First-principles data

When chromium ditelluride (CrTe2) in C2/m is calculated with r2SCAN+rVV10, the formation energy is -0.4 eV/atom.
When OsFrF6 in R-3 is calculated with HSE06, the calculated bandgap energy is 3.8 eV.
We ran r2SCAN on Ba3Zn11 in Immm and found that its interband contribution to ε_2 at 3 eV is 12 and its interband contribution to ε_2 at 5 eV is 4.4.
When GaMg4Ba2Si3 in P-4m2 is calculated with r2SCAN, the minimum Mg–Si interatomic distance is 2.70 Å, the minimum Mg–Ga interatomic distance is 2.76 Å and the minimum Ba–Si interatomic distance is 3.54 Å.